DFT results

HSE06 predicts that B on C's site next to B on Si's site in 3C-SiC (space group F-43m) (3C polytype, charge +1, spin 1/2, about Cs symmetry, nucleus: B with 3 C at 1.64 Å, part of the defect, 2.51 Å from the atom with the most spin) (remark: probably depends on the cell's size; in a test radical the isotropic part was over 25% off the all-electron value) has an isotropic ¹¹B hyperfine coupling a of -2.12 MHz and an axial ¹¹B hyperfine coupling b (A∥ = a + 2b) of -0.50 MHz. PBEsol on rescaled r²SCAN geometries predicts that one He atom captured by the Al monovacancy in cubic AlSc (space group Pm-3m) (He with 8 Sc and 6 Al neighbors) (remark: not checked against measurements) has a binding energy of interstitial He to the vacancy (positive if they attract, without zero-point energy) of 1.29 eV and a binding energy of interstitial He to the vacancy (positive if they attract, with zero-point energy from r2SCAN) of 1.34 eV.